{"compound": "gas-phase ligand exchange TaH3Cp2 + SiH2Cl2 → TaH2Cp2Cl + SiH3Cl", "method": "PW6B95-D3(BJ)//ωB97X-D3(BJ)", "remark": "not checked against measurements; part of the path wasn't followed, so the barrier may be higher", "activation enthalpy at 298 K (from separated reactants, singlet path) [kJ/mol]": 59.0}
{"compound": "As1 Ga1", "space_group": "F-43m, #216", "system": "Cd_Ga at the Ga core of the 30° Shockley partial dislocation, Burgers vector 1/6⟨112⟩, line along ⟨110⟩, glide plane (111), core structure: glide set, with its core atoms paired along the line, one defect per 16.0 Å of line", "method": "HSE06 on r²SCAN geometries", "remark": "not checked against measurements", "most stable charge state (at the core, Fermi level at mid-gap) [e]": 1, "most stable charge state (in the bulk, Fermi level at mid-gap) [e]": -1}
{"compound": "clean amorphous InGaZnO₄ surface", "system": "band of the rock of CH3 bonded to Al (the lower in wavenumber of 2 such; one mode per cell) at the reacting site after the step AlMe2* → AlMe* + Me* (earlier: AlMe3 monomer dissociates at its bond to Me), in-plane cell area of 1.2 nm²", "method": "r²SCAN+rVV10", "remark": "not checked against measurements; one small patch, and a learned potential made the glass; the product may have lower forms", "infrared intensity (per cell, field normal to the surface) [km/mol]": 5.4}
{"compound": "wurtzite AlN", "space_group": "P63mc", "system": "Sc on Al's site next to Ti on Al's site, charge -1, spin 1, about Cs symmetry, nucleus: N with 2 Al at 1.81 Å, 1 Ti at 2.03 Å and 1 Sc at 2.05 Å, 2.03 Å from the atom with the most spin", "method": "HSE", "isotropic ¹⁴N hyperfine coupling a [MHz]": -3.24, "axial ¹⁴N hyperfine coupling b (A∥ = a + 2b) [MHz]": -0.67, "quadrupole coupling eQVzz/h of ¹⁴N [MHz]": 0.78, "field-gradient asymmetry η": 0.46, "net spin on the atom (in its Voronoi cell) [electrons]": 0.049, "net s spin on the atom (in its PAW sphere) [electrons]": -0.002}
{"compound": "thermal ALD of ZrSi₂ from the precursor ZrBr₄ and the co-reactant SiH₄ on Si-terminated ZrSi₂(021) (axes c < a < b)", "system": "doses: 10 Pa for 2 s then 100 Pa for 10 s, with 5 s purges", "method": "a mean-field microkinetic model on RPBE//rev-vdW-DF2 (worse than guessing on published processes)", "remark": "this model missed its lab check; some by-products' volatility is assumed; no growth of ZrSi2; that may be false, as this functional puts deposition too far uphill", "net Si growth per cycle (100 °C) [atoms/nm²]": 0.00, "net Zr growth per cycle (100 °C) [atoms/nm²]": 0.00, "net Si growth per cycle (200 °C) [atoms/nm²]": 0.00, "net Zr growth per cycle (200 °C) [atoms/nm²]": 0.00, "net Si growth per cycle (300 °C) [atoms/nm²]": 0.0059, "net Zr growth per cycle (300 °C) [atoms/nm²]": 0.00}
{"compound": "4H-SiC", "space_group": "P6₃mc, #186", "system": "substitutional Au impurity at the Si site, 4H polytype, charge +1, spin 1, on the hexagonal site of Si, about Cs symmetry, nucleus: Si with 4 C at 1.86 to 1.88 Å, 1.86 Å from the atom with the most spin, mean of 2 alike", "method": "HSE", "remark": "the ground state is unsure; the isotropic part lacks core polarization", "principal ²⁹Si hyperfine value (smallest in size) [MHz]": 7.79, "principal ²⁹Si hyperfine value (middle in size) [MHz]": 8.34, "principal ²⁹Si hyperfine value (largest in size) [MHz]": 8.45}
{"compound": "otherwise clean Ge(001)-2×1", "system": "reaction CH2* → CH* + H* (decomposition of an adsorbed fragment; the group's H moves to a surface Ge atom that is bonded to its site) bridging neighbouring atoms of two dimers in one row (Ge and Ge), 2.56 nm² cell", "method": "RPBE//r²SCAN+rVV10", "remark": "r2SCAN+rVV10 missed its lab check on barriers; the surface rearranged as it relaxed", "activation barrier [eV]": 2.75}
{"compound": "splitting of surface-bound SiH₃CH₃ into adsorbed SiH₂CH₃ and one hydrogen adatom on the silicon-terminated (110) face of Mo₃Si precovered with 17.7 molybdenum atoms per square nanometer", "system": "in-plane cell area 1.35 nm²", "method": "harmonic transition-state theory on r²SCAN+rVV10//rev-vdW-DF2", "remark": "the same calculation in rev-vdW-DF2 missed its lab check on clean surfaces' barriers; an adsorbed state may be short-lived; no saddle, as the path falls straight to the products; may be too fast, as any rise to the separated fragments isn't counted; a reactant or product has no intact minimum; further bonds break past the saddle", "log10 of the backward rate constant in s⁻¹ (300 °C, per site at unit coverages)": -2.9}
{"compound": "Si2N2O", "space_group": "Cmc21", "system": "Al on Si's site next to Al on Si's site, charge 0, spin 1, about C1 symmetry, nucleus: Al with 1 O at 1.68 Å and 3 N at 1.79 to 1.89 Å, part of the defect, 1.86 Å from the atom with the most spin", "method": "DD-PBE0 on HSE06 geometries", "quadrupole coupling eQVzz/h of ²⁷Al [MHz]": -9.74, "net spin on the atom (in its Voronoi cell) [electrons]": -0.002}
{"compound": "amorphous Ga-Zn-O with Ga:Zn = 5:1", "system": "O atom (bonded to 3 Ga; 3.02 Å from the defect) at an O vacancy with one H 2.4 Å away (charge -1; as H on metal; the missing O was bonded to 3 Ga; the metals nearest to the vacant site are Ga at 1.5 Å, Ga at 1.7 Å, Ga at 2.1 Å, Ga at 3.1 Å and Zn at 3.4 Å)", "method": "r²SCAN", "remark": "such values missed their lab check; a learned potential made the glass; metals trap two of the electrons", "quadrupole coupling C_Q of ¹⁷O [MHz]": 4.95, "field-gradient asymmetry η": 0.13}
{"compound": "the aqueous equilibrium [Ba(C6H5O2)(H2O)8]⁺ ⇌ [Ba(C6H4O2)(H2O)6] + 2 H2O + H⁺", "system": "ligand, in any protonation state: catecholate", "method": "r²SCAN-D4/SMD//B3LYP-D4 with 12 explicit outer waters", "remark": "the same calculation in ωB97M-V/SMD missed its lab check; the method's mean absolute error on like measurements is 2.6 log units", "pKa at 25 °C": 9.9}
{"compound": "surface-hydroxylated (0001) α-Al₂O₃ (areal density of bridging OH = 15.3 nm⁻²)", "system": "C atom (in a molecule with no bond to the surface; bonded to 3 H and C; one of 6 alike) of intact adsorbed Ir(acac)3, adsorbed at a surface density of 0.73 × 10¹⁴ per cm²", "method": "HSE06 ΔSCF on r²SCAN+rVV10 geometries", "remark": "its lab check passed, but had no case like this", "core-level C 1s binding energy (from the vacuum level of the adsorbate-free surface, calibrated to one measured line) [eV]": 289.58}